First-principles data

Q: What does r2SCAN+rVV10 give for monoclinic BaTeSe (space group Cc, No. 9)?
A: The V/N is 36.8 Å³/atom.

Task: estimate the r2SCAN+rVV10 result for hexagonal Na3CoPt2Sn3 (space group P-62m, No. 189).
Answer: V/N 20.1 Å³/atom

Task: estimate the HSEsol result for tetragonal NaCu15Ga16Te32 (space group P-4, No. 81).
Answer: V/N 27.0 Å³/atom

Task: estimate the r2SCAN+rVV10 result for tetragonal ZnGa2GeAs4 (space group I-42m, No. 121).
Answer: V/N 22.4 Å³/atom

Task: estimate the r2SCAN+rVV10 result for tetragonal Cs2MgSnSe2S2 (space group P-421m, No. 113).
Answer: V/N 30.9 Å³/atom

Q: What does r2SCAN+rVV10 give for tetragonal Mo15Sn2Bi2 (space group P4/mmm, No. 123)?
A: The V/N is 18.4 Å³/atom.

Task: estimate the r2SCAN result for monoclinic Sm2MgHfO6 (space group P21/c, No. 14).
Answer: V/N 12.5 Å³/atom

Task: estimate the r2SCAN+rVV10 result for monoclinic K6Tl3Hg10VS20 (space group C2, No. 5).
Answer: V/N 26.8 Å³/atom